DFT results

DFT (PBEsol) gives polar orthorhombic (Pca21) HfO2 with uncompensated vacancies on 3.12% of the O sites (stress-free, Hf32O62 cell, lowest unconstrained path found for polarization reversal in 32 formula units) (remark: not checked against measurements; may be too low; a path that begins at a vacancy wasn't tried) a ferroelectric switching energy barrier of 58.4 meV per formula unit.

rev-vdW-DF2 predicts that 1-dimethylamino-2-propanol adsorbed on bare Cu(111) (coverage 1.14 per nm², intact) (remark: the same calculation in r2SCAN+rVV10 missed its lab check) has an E_ads (negative for stable adsorption) of -0.78 eV.

optB88-vdW//rev-vdW-DF2 gives MoO2Br2 on the (110) surface of molybdenum precovered with 5.3 bromine atoms per nm² (1.12 nm² cell) (remark: the same calculation in rev-vdW-DF2 missed its lab check on clean surfaces; the layer rearranges into a higher form than its reference, and a lower one may exist) an adsorption energy (negative values indicate binding) of -3.52 eV.

vdW-DF2 gives (3-aminopropyl)triethoxysilane adsorbed on bare Ru(0001) (coverage 0.63 per nm², intact) a closest bonding distance of adsorbate N to surface Ru of 2.33 Å.

transition-state theory on ωB97M-V//r²SCAN+rVV10 predicts that the reaction GeH4(g) + Cl* → H* + GeH3Cl(g) (exchange with a surface group; the two bonds swap partners) at a surface Si atom that is rebonded to a step on Cl-covered Si(001)-2×1 with rebonded SB steps (4.73 nm² cell) (remark: not checked against measurements) has a log10 of the rate in s⁻¹ per unoccupied site for gas-phase reactant at 1 Torr crossing the barrier at 400 °C of -8.0, a log10 of the rate in s⁻¹ per unoccupied site for gas-phase reactant at 1 Torr crossing the barrier at 600 °C of -5.5, a log10 of the rate in s⁻¹ per unoccupied site for gas-phase reactant at 1 Torr crossing the barrier at 800 °C of -3.8, a log10 of the rate in s⁻¹ per unoccupied site for gas-phase reactant at 1 Torr crossing the barrier at 1000 °C of -2.7, a log₁₀ of the first-order rate constant for reaction from the adsorbed state, in s⁻¹, at 400 °C of -0.8 and a log₁₀ of the first-order rate constant for reaction from the adsorbed state, in s⁻¹, at 600 °C of 2.1.

B2GP-PLYP-D3(BJ)//ωB97X-D3(BJ) gives the gas-phase dissociative ionization e⁻ + nBuOH → nBu⁺ (rearranged) + OH + 2 e⁻ (parent molecule: 1-butanol) (remark: this method's mean absolute error is over its lab check's limit) a 0 K thermochemical threshold energy of 10.93 eV.

r²SCAN+rVV10//rev-vdW-DF2 predicts that Ta(C2H4)Cl4 adsorbed on the Al-terminated Al3Ta(110) surface (remark: the same calculation in rev-vdW-DF2 missed its lab check) has a formation energy relative to Ta(s), CH4(g), HCl(g) and H2(g) of -3.64 eV.

r2SCAN meta-GGA gives a Cd atom occupying a Si lattice site in low quartz (silicon(IV) oxide) (net spin 0 μB at charge 0 and 1 μB at charge -1) (remark: it has rearranged away from the named sites; a lower electronic state was found; one vibration describes it poorly; such values missed their lab check) a HR factor, q = 0, starting at the q = -1 geometry of 28, an effective phonon frequency ħΩ for charge state 0 in the 0/-1 configuration coordinate diagram of 31 meV, a HR factor, q = -1, starting at the q = 0 geometry of 160 and an effective phonon frequency ħΩ for charge state -1 in the 0/-1 configuration coordinate diagram of 29 meV.

r2SCAN meta-GGA predicts that a free-standing 1.16 nm diameter [10-10] nanowire of Os (space group P63/mmc) (36 atoms per repeat) (remark: this method missed its lab check on elements' work functions; magnetic here, unlike the bulk, perhaps spuriously) has an electron work function of 4.78 eV.

rev-vdW-DF2 gives the Ti(C6H6)(NH3) adsorbate on the N/Ti-terminated TiN(100) facet a Ti-N bond length of the adsorbed species of 2.31 Å.

ωB97M-V/C-PCM//B3LYP-D4 with no outer waters and a literature proton hydration energy gives the aqueous half-reaction [Co(OH)(H2O)5]²⁺ + e⁻ ⇌ [Co(OH)(H2O)5]⁺ (remark: the same calculation in ωB97M-V/SMD missed its lab check) an E°_red (vs. SHE) of 2.28 V.

ωB97X-D3(BJ) gives the gas-phase reaction HfCpCl3 + cyclo[OSiH2OSiH2OSiH2OSiH2] → Hf(OSiH2OSiH2OSiH2OSiH2Cl)CpCl2 (second reactant: a molecular model of a siloxane ring of four Si; surface modeled: silica) a first reactant's reacting Hf–Cl bond length of 2.35 Å, a Mayer bond order of the reacting Hf-Cl bond in the first reactant of 1.10, a q(Hf) (Hirshfeld, reactant 1) of 0.56 e, a length of the reacting Si–O bond in the second reactant of 1.63 Å, a Mayer bond order of the reacting Si-O bond in the second reactant of 1.12 and a reaction-site Si charge in the second reactant from Hirshfeld population analysis of 0.5 e.